Calculated properties

Compound & Space group & Functional & Remark & Average v$_F$ [10⁵ m/s] \\
\hline
PdTeSe & P3m1 & PBE+D3(BJ) & doubtful & 5.890 \\